Calculated properties

Compound, Space group, Case, Method, Result
orthorhombic tungsten molybdenum silicide (W3Mo2Si10), Fmmm, "(001) facet, 11.4 Å film", DFT (PBE), ⟨d_NN⟩ 2.550 Å; slab thickness between the outermost nuclei 9.178 Å; shortest interatomic contact 2.514 Å
BiSbTe3, -, ultrathin sheet, DFT (PBEsol), lattice parameter a 4.289 Å; lattice parameter b 7.441 Å; out-of-plane distance between the outermost atoms 7.442 Å